Computed values

LaKF4 in P4/mmm / r2SCAN meta-GGA (remark: doubtful) / harmonic mean of the directional hole effective masses: 2.746 m₀
Cd2TeSO8 in P-4m2, under 0.5 GPa / HSE06 hybrid DFT (remark: doubtful: the cell may not be fully relaxed) / theoretical min. direct gap: 3.971 eV
BaAl2B2O7 in Cmcm / r²SCAN-L (remark: doubtful: it includes the strain energy of another functional's geometry) / E_form: -3.0 eV per atom
Mn4NiIn5 in P4/mmm / GGA-PBEsol / E_form: 0.2 eV per atom